DFT results

With DFT (r2SCAN), we obtain for Cs3RbPt2Cl12 (P-4m2) an energy of mixing from Cs2PtCl6 and Rb2PtCl6 in the Fm-3m structure of 1.622 meV/atom.